Ge1 Ir4 Rh6 [C2/m], (51-1) face | PET-MAD, on a structure that it relaxed and DFT didn't | adsorption energy of N by a learned potential, which relaxed the structure -0.51 eV | adsorption energy of O by a learned potential, which relaxed the structure 0.28 eV | adsorption energy of N less that of O by a learned potential, which relaxed the structure -0.79 eV
Rh6 Sb4 Tl1 [P-6m2], (10-10) face | learned potential, on a structure that it relaxed and DFT didn't | adsorption energy of N by a learned potential, which relaxed the structure 1.25 eV | adsorption energy of O by a learned potential, which relaxed the structure 1.33 eV | adsorption energy of N less that of O by a learned potential, which relaxed the structure -0.08 eV
Ba4 Li3 P2 Rh1 [R3m], (0001) face | learned potential, on a structure that it relaxed and DFT didn't | adsorption energy of N by a learned potential, which relaxed the structure -0.43 eV
DyScNi4 [F-43m], (100) surface | PET-MAD, on a structure that it relaxed and DFT didn't | adsorption energy of N by a learned potential, which relaxed the structure -1.67 eV
Gd1 Pd1 [Cmcm], (010) face | learned potential, on a structure that it relaxed and DFT didn't | adsorption energy of N by a learned potential, which relaxed the structure -1.20 eV
Ge1 Ru2 V1 [Fm-3m], (210) face | learned potential, on a structure that it relaxed and DFT didn't | adsorption energy of N by a learned potential, which relaxed the structure -0.84 eV | adsorption energy of O by a learned potential, which relaxed the structure -0.98 eV | adsorption energy of N less that of O by a learned potential, which relaxed the structure 0.14 eV
Ge4 In1 Rh6 [P-6m2], (10-10) face | learned potential, on a structure that it relaxed and DFT didn't | adsorption energy of N by a learned potential, which relaxed the structure 1.16 eV | adsorption energy of O by a learned potential, which relaxed the structure 1.03 eV | adsorption energy of N less that of O by a learned potential, which relaxed the structure 0.14 eV
B2 Co1 Dy1 Ru2 [Cmmm], (110) face | learned potential, on a structure that it relaxed and DFT didn't | adsorption energy of N by a learned potential, which relaxed the structure -1.18 eV
B2 Ir3 Th1 [P6/mmm], (10-11) face | PET-MAD, on a structure that it relaxed and DFT didn't | adsorption energy of N by a learned potential, which relaxed the structure -2.59 eV
MgRh6As4 [P-6m2], (10-11) surface | PET-MAD, on a structure that it relaxed and DFT didn't | adsorption energy of N by a learned potential, which relaxed the structure 0.90 eV | adsorption energy of O by a learned potential, which relaxed the structure 0.25 eV | adsorption energy of N less that of O by a learned potential, which relaxed the structure 0.65 eV
Mn2 Re1 Rh3 [P4/mmm], (001) face | PET-MAD, on a structure that it relaxed and DFT didn't | adsorption energy of N by a learned potential, which relaxed the structure -2.61 eV | adsorption energy of O by a learned potential, which relaxed the structure -1.60 eV | adsorption energy of N less that of O by a learned potential, which relaxed the structure -1.02 eV
Ge1 N1 V3 [Cmcm], (001) face | learned potential, on a structure that it relaxed and DFT didn't | adsorption energy of N by a learned potential, which relaxed the structure -1.90 eV